Crystal & Symmetry & Case & expt. & Functional & Remark & Electron effective mass [electron masses] \\
\hline
YSc$_2$AlN$_4$ & C2/m & +2% biaxial strain in the (010) plane & - & r²SCAN & - & 0.34 \\
C$_5$FeO$_5$ & C2/c & - & - & rVV10 & - & 4.64 \\
Kr (krypton) & Im$\bar{3}$m & - & Kr (solid, Fm-3m): electron mass 0.5 m_e (from Wannier series of methyl iodide impurity, impurity absorption spectra) & r²SCAN+D3(BJ) & - & 0.48 \\
NaScAg2Cl6 & R3 & - & - & GGA-PBEsol & doubtful & 2.56 \\
Ga2Al4N3P3 & Cm & +2% biaxial strain in the (100) plane & - & GGA-PBEsol & doubtful: the gap is so narrow that the bands may be inverted & 0.29 \\
GeO$_2$ (germanium oxide) & Pbca & on the lattice of TiO2 & - & r²SCAN & - & 0.19 \\
CO$_2$ (carbon dioxide) & R$\bar{3}$c & at 2 GPa & - & r²SCAN+D3(BJ) & - & 0.72 \\
La$_4$Al$_3$InO$_{12}$ & P$\bar{1}$ & - & - & r²SCAN & - & 1.43 \\
C10H6Cl2N2S2 & P-1 & at 4 GPa & - & rVV10 & - & 0.71 \\
C3H3N7O3 & P-1 & - & - & r²SCAN+D3(BJ) & doubtful & 8.98 \\
MgHg$_2$F$_6$ & P$\bar{3}$1m & - & - & r²SCAN & - & 0.46 \\
PbCd3SeTe3 & Pmm2 & - & - & r²SCAN & - & 0.27 \\
ZrSnPtS$_6$ & P3m1 & -0.5% biaxial strain in the (0001) plane & - & MVS & - & 0.66 \\
high-pressure clinoenstatite (magnesium metasilicate) & - & - & - & r²SCAN & - & 0.42 \\
Sc$_5$GaN$_6$ & C2/m & +3% biaxial strain in the (001) plane & - & GGA-PBEsol & doubtful: the gap is so narrow that the bands may be inverted & 0.29 \\
Ge2Bi2S2Te3 & R3m & +1.6% biaxial strain in the (0001) plane & - & rev-vdW-DF2 & doubtful & 0.21 \\
ScHfNO$_2$ & I2$_1$2$_1$2$_1$ & +2% biaxial strain in the (001) plane & - & HSE & - & 0.64 \\
C$_6$H$_4$ClNO & P2$_1$ & -2% biaxial strain in the (100) plane & - & r²SCAN+D3(BJ) & - & 3.31 \\
Rb$_6$GaBAs$_4$ & C2 & - & - & GGA-PBEsol & - & 0.31 \\
InNbO4 & P2/c & -1% biaxial strain in the (001) plane & - & AM05 & - & 1.08 \\
Cs$_2$SiH$_6$ & Fm$\bar{3}$m & +1% uniaxial strain along [001] & - & HSE & - & 0.43 \\
Al$_4$CO$_4$ (aluminium tetraoxycarbide) & Cmc2$_1$ & +2% biaxial strain in the (001) plane & - & GGA-PBEsol & - & 0.37 \\
Na3Ca3Sb2Bi & P-62m & - & - & SCAN+rVV10 & - & 0.17 \\
α-zinc pyrovanadate & - & at 1.5 GPa & - & GGA-PBEsol & doubtful & 2.31 \\
Fr$_3$CuAg$_2$Bi$_2$ & C2/m & - & - & HSE & - & 0.17 \\
Cd$_3$PCl$_3$ & Pm & - & - & r²SCAN+D4 & - & 0.25 \\
C$_7$H$_7$NO$_2$Te$_4$ & P2$_1$/c & - & - & HSE06+D3 & doubtful & 4.25 \\
Mg$_2$Ti$_2$Ir$_2$InAl & P$\bar{4}$m2 & +1% biaxial strain in the (001) plane, other dimensions held & - & WC & doubtful & 1.71 \\
BaBi2Sc2O7 & R32 & - & - & r²SCAN & - & 1.48 \\
C$_{18}$H$_{12}$F$_4$ & P$\bar{1}$ & -2% uniaxial strain along [010] & - & r²SCAN+D3(BJ) & doubtful & 2.09 \\
InGa3P4 & P3m1 & -3% biaxial strain in the (10-10) plane, other dimensions held & - & rev-vdW-DF2 & - & 0.18 \\
Ba$_2$SOCl$_2$ & C2 & on the lattice of Ca2SOCl2 & - & rev-vdW-DF2 & - & 0.77 \\